crystal	symmetry	case	theory	result
Ni2Ge	P63/mmc	-	HISS	D(E) averaged from about 0.4 eV below to about 0.4 eV above E_F 0.347 states/eV per atom
Au2SbTe	R-3m, rhombohedral	(11-20) slab, 6.1 Å film	DFT-PBEsol	work function φ 4.47 eV